According to PBE0, hexagonal AlB3N4 (No. 187) (at 2 GPa) has a calculated band-gap energy of 5.59 eV.

At the BLYP level, monoclinic hafnium tungsten titanium silicide HfWTi2Si4 (No. 6) shows a calculated band-gap energy of 0.00 eV.